| Crystal | Space group | Case | Theory | Remark | E$_{vac}$ − E$_{CBM}$ [eV] |
|---|---|---|---|---|---|
| orthorhombic Co1 Mo1 O6 Te1 | P2$_{1}$2$_{1}$2 | free-standing 2D crystal, layer count 1 | r²SCAN+rVV10 | not the ground state | 4.84 |
| (010)-oriented monoclinic Sc2 Te3 surface | P2$_{1}$/m | film 10.1 angstroms in thickness | WC | - | 4.47 |
| (11-20)-oriented rhombohedral La1 Rb1 S2 surface | R-3m | film 6.4 angstroms in thickness | WC | - | 1.86 |
| (010)-oriented monoclinic As5 La6 P1 surface | C2/m | film 12.9 angstroms in thickness | GAM | - | 3.26 |